DFT results

1. Cs$_{2}$MnF$_{2}$Br$_{4}$ (I4/mmm, no. 139): GAM (remark: doubtful: it includes the strain energy of another functional's geometry) formation energy -1.65 eV/atom
2. Sc2InSe (R3m): optB88-vdW formation energy -1.01 eV/atom
3. intermetallic Ta$_{5}$Ag$_{3}$ (C2/m, no. 12): PET-OMat-S (machine-learned potential) formation energy 0.39 eV/atom
4. calcium aluminum bismuth oxide (Ca$_{2}$AlBiO$_{6}$) (R3, no. 146): SCAN+rVV10 (remark: doubtful) formation energy -2.56 eV/atom
5. intermetallic MoAl$_{2}$ (I4/mmm, no. 139): HSE formation energy -0.09 eV/atom
6. strontium indate (I4/mmm, no. 139): rev-vdW-DF2 formation energy -2.00 eV/atom
7. Ga$_{3}$B$_{5}$N$_{5}$As$_{3}$ (P3m1, no. 156): rev-vdW-DF2 formation energy 0.16 eV/atom
8. Cs2AgPbBr5Cl (I4mm): LAK (remark: doubtful: it includes the strain energy of another functional's geometry) formation energy -1.50 eV/atom